pyrite-type IrO$_2$ (gap: HSE06) was studied in r2SCAN, with independent particles, where its thickness needed to block 193 nm light to OD 3 equals 55 nm, its real part of the film's complex refractive index at 193 nm equals 2.51 and its film extinction coefficient at 193 nm equals 1.86.
Zr$_4$Pd$_2$O (No. 227) (gap: HSE06) was studied in r2SCAN, with independent particles, where its thickness needed to block 193 nm light to OD 3 equals 54 nm, its real part of the film's complex refractive index at 193 nm equals 1.56 and its film extinction coefficient at 193 nm equals 2.00.
Within r2SCAN with the gap of HSE06, with independent particles, Cs3MnH5 (I4/mcm) (gap: HSE06) is found to have a thickness needed to block 193 nm light to OD 3 of 170 nm, a real part of the film's complex refractive index at 193 nm of 1.81 and a film extinction coefficient at 193 nm of 0.62.
Within r2SCAN with the gap of HSE06, with independent particles, GaRuO$_4$ (No. 14) (gap: HSE06) is found to have a thickness needed to block 193 nm light to OD 3 of 97 nm, a real part of the film's complex refractive index at 193 nm of 2.31 and a film extinction coefficient at 193 nm of 1.07.